DFT results

crystal & system & method & remark & mean ICOHP of the intact back bonds to Ga, In, Zn before the modification (surface O bonded to 1 H of the added atoms) [eV] & mean ICOHP of the intact back bonds to Ga, In, Zn after the modification (surface O bonded to 1 H of the added atoms) [eV] \\
\hline
a rearranged form of amorphous InGaZnO4 with OH, after adsorbing 5.2 HCl per nm² & 1.16 nm² cell & r2SCAN+rVV10 & a rebuilt layer, which a real surface needn't reach; from a provisional projection; one patch of a glass that a learned potential made & -4.92 & -3.99 \\